Compound; Case; Method; Remark; Result
Ge(100)-(2×1), with one SH and one H on each dimer, and every SH on the same side of the row; band of the Ge-S stretch of SH bonded to Ge (4 modes per cell), 1.3 nm² cell; PBEsol; -; mean length of the bonds involved in the stretch 2.249 Å
SiO2(101) (α-cristobalite, 4.9 single silanols/nm²); "band of the Hf-O stretch of OH bonded to Hf (mixed with the motion of the slab's own bonds; the highest in wavenumber of 3 such; one mode per cell) at the reacting site before the step Hf-O-H* + GaMe3 → Hf-O-GaMe2* + CH4 (earlier: HfCl4 binds at O-H and loses Cl as HCl, then H2O replaces the grafted group's Cl with OH, releasing HCl (three times)), 1.6 nm² per periodic cell"; rev-vdW-DF2; -; mean length of the bonds involved in the stretch 1.925 Å
amorphous InGaZnO4 with a surface OH density of 6.9 nm⁻²; "band of the C-C stretch of CH3 bonded to C (mixed with the O-C stretch of CH2 bonded to C and O; the higher in wavenumber of 2 such; one mode per cell) at the reacting site after the step O-H* + Si(OEt)4 → O-Si(OEt)3* + EtOH, 1.2 nm² per periodic cell"; r2SCAN+rVV10; "one small patch, and a learned potential made the glass; the product may have lower forms"; "mean length of the bonds involved in the stretch 1.515 Å; Cartesian interatomic force constant along the bond 19.1 eV/Å²; share of the assigned vibration in the band 40 %"
β-Si3N4(0001) with 6.0 NH2/nm² and 6.0 NH/nm²; "band of the C-C stretch of CH3 bonded to C (mixed with the wag of CH2 bonded to C and Si; one mode per cell) at the reacting site after the step N-H* + Si(nPr)(OMe)3 → N-Si(nPr)(OMe)2* + MeOH, 1.5 nm² per periodic cell"; rev-vdW-DF2; the product may have lower forms; mean length of the bonds involved in the stretch 1.529 Å
hydroxylated monoclinic ZrO2(001), with 7.5 bridging OH per nm²; "band of the O-H stretch of hydrogen-bonded OH bonded to two Zr (the lower in wavenumber of 2 such; one mode per cell) at the reacting site after the step O-H* + MoO2Cl2 → O-MoO2Cl* + HCl, 1.1 nm² cell"; PBEsol; the product may have lower forms; mean length of the bonds involved in the stretch 1.021 Å
Si0.5Ge0.5(100) in which the dimer Si carries OH and the dimer Ge carries H, alternating sides along the row; band of the antisymmetric N-C stretch of CH3 bonded to N (3 modes per cell) at the reacting site after the step O-H* + Hf(NMe2)4 → O-Hf(NMe2)3* + HNMe2, 1.2 nm² per periodic cell; rev-vdW-DF2; "one random arrangement of the alloy; the product may have lower forms"; mean length of the bonds involved in the stretch 1.452 Å
hydroxylated w-ZnO(0001) with a bridging OH density of 5.6 nm⁻²; band of the O-H stretch of OH bonded to three Zn (3 modes per cell) at the reacting site before the step O-H* + HfCl4 → O-HfCl3* + HCl, 1.1 nm² per periodic cell; r2SCAN+rVV10; the slab has an unscreened polarization field; "mean length of the bonds involved in the stretch 0.961 Å; Cartesian interatomic force constant along the bond 50.1 eV/Å²"
hydroxylated hexagonal La2O3(0001), with 10.0 OH per nm²; "band of the O-H stretch of weakly hydrogen-bonded OH bonded to three La (the lower in wavenumber of 2 such; one mode per cell) at the reacting site after the step O-H* + HfCl4 → O-HfCl3* + HCl, 1.2 nm² cell"; rev-vdW-DF2; "one of several forms of this termination; the product may have lower forms"; mean length of the bonds involved in the stretch 0.980 Å
pristine W(110); band of the symmetric C-H stretch of CH2 bonded to C and S (one mode per cell) at the reacting site after the step EtSH → SEt* + H* (EtSH dissociates at a bond to H), 1.1 nm² per periodic cell; r2SCAN+rVV10; the product may have lower forms; "mean length of the bonds involved in the stretch 1.092 Å; Cartesian interatomic force constant along the bond 30.6 eV/Å²"
pristine Ir(111); band of the Mo-Cl stretch of Cl bonded to Mo (one mode per cell) at the reacting site after the step MoO2Cl2 → MoOCl2* + O*, 1.0 nm² per periodic cell; rev-vdW-DF2; the product may have lower forms; mean length of the bonds involved in the stretch 2.263 Å
otherwise hydrogen-terminated Si(111) surface; band of the Si-H stretch of SiH bonded to three Si (2 modes per cell) beside the reacting site before the step SiHCl3(g) → SiHCl2* + Cl* (at two neighbouring top atoms (bare Si and bare Si)), 1.2 nm² per periodic cell; rev-vdW-DF2; -; mean length of the bonds involved in the stretch 1.508 Å
(001) facet of monoclinic HfO2 hydroxylated to 7.6 bridging OH sites per nm²; "band of the antisymmetric Hf-O stretch of O bonded to two Hf and Mo (mixed with the skeletal bend at Mo bonded to Cl and five O; skeletal bend at Hf bonded to seven O; one mode per cell) at the reacting site before the step O-H* + O-MoO2Cl* → (O)2MoO2* + HCl (earlier: MoO2Cl2 binds at O-H and loses Cl as HCl), 1.1 nm² per periodic cell"; rev-vdW-DF2; -; mean length of the bonds involved in the stretch 2.050 Å
bare Mo(110); band of the symmetric Mo-O stretch of OH bonded to three Mo (one mode per cell) at the reacting site before the step OH* → O* + H* (earlier: OH is adsorbed alone), 1.1 nm² cell; r2SCAN+rVV10; -; "mean length of the bonds involved in the stretch 2.177 Å; Cartesian interatomic force constant along the bond 6.2 eV/Å²"
2×1 reconstruction of clean Si0.25Ge0.75(001); band of the symmetric P-H stretch of PH2 bonded to Si (one mode per cell) at the reacting site after the step PH3(g) → PH2* + H* (at the two atoms of one dimer (bare Si and bare Si)), 2.5 nm² per periodic cell; PBEsol; the product may have lower forms; mean length of the bonds involved in the stretch 1.439 Å
(0001)-oriented α-Al2O3 with a hydroxylated surface (15.3 bridging OH sites/nm²); "band of the Al-O stretch of OH bonded to two Al (mixed with the rock of CH3 bonded to Si; antisymmetric Si-C stretch of CH3 bonded to Si; one mode per cell) at the reacting site before the step O-SiMe3* + ZnEt2 → O-ZnEt* + SiMe3Et (earlier: SiMe3(NMe2) binds at O-H and loses NMe2 as HNMe2), 1.4 nm² per periodic cell"; PBEsol; -; mean length of the bonds involved in the stretch 1.823 Å
bare (100) facet of TiN; "band of the Mo-O stretch of O bonded to Mo and Ti (mixed with the Ti-O stretch of O bonded to Mo and Ti; the lower in wavenumber of 2 such; one mode per cell) at the reacting site after the step MoO2Cl2 → MoO2Cl* + Cl*, 1.2 nm² per periodic cell"; PBEsol; the product may have lower forms; mean length of the bonds involved in the stretch 1.834 Å